At the DFT (r2SCAN) level, BiAgO2 in No. 11 shows an energy relative to the C2/m structure of -37.69 meV/atom.
At the DFT (r2SCAN) level, LiO in No. 187 shows an energy relative to the C2/m structure of 6.52 meV/atom.
At the hybrid DFT (HSE06) level, AgBO2 in No. 122 (remark: doubtful: it includes the strain energy of another functional's geometry) shows an energy relative to the C2/m structure of 97.78 meV/atom.
At the PBEsol+SOC level, MoAs2 in Pa-3 (remark: doubtful: it includes the strain energy of another functional's geometry) shows an energy relative to the C2/m structure of 711.2 meV/atom.